Computed values

DFT (LDA) gives Cu2Te2S [C2/m] a cell volume per atom of 22 Å^3/atom. DFT-r2SCAN gives Na2BeGeSe4 [I-4] an E_form of -0.9 eV/atom. SG4 gives SrNiSeO6 [P312] (at 6 GPa) a cell volume per atom of 12 Å^3/atom. optB86b-vdW predicts that HfSe [No. 109] has a lowest ω_opt(Γ) (< 0 if imaginary) of 107.9 1/cm. DFT-PBEsol gives MoPbO₄ [No. 198] an ω_max(Γ) of the simulation cell of 920.7 1/cm. r²SCAN+D3(BJ) predicts that nickel disulphide (NiS₂) [No. 164] (remark: doubtful) has a cell length c of 4.800 Å. DFT-r2SCAN predicts that Ag₂HgSnTe₄ [No. 121] has a lowest ω_opt(Γ) (< 0 if imaginary) of 21.99 1/cm. DFT-HSE06 gives SrCaAg3In [Cm] a density of electronic states g(E) within roughly 0.4 eV on either side of the Fermi level of 0.438 states/eV per atom and a mixing energy relative to Sr₂Ag₃In and Ca₂Ag₃In in the Cm structure of 4.075 meV/atom. DFT-HSE06 predicts that LaScNi₂Ga₂ [No. 164] (remark: without LO-TO splitting) has a maximum zone-center phonon frequency (no LO-TO splitting) of 251 1/cm. AFQMC gives CaMg2S3 [Immm] a cohesive energy of 4.271 eV/atom. LAK gives NaIn₂SbTe₂ [No. 119] an E_form of -0.6 eV/atom. DFT (LDA) predicts that ordered CdPbP₁.₅Sb₀.₅ [No. 5] has a cell volume per atom of 27 Å^3/atom.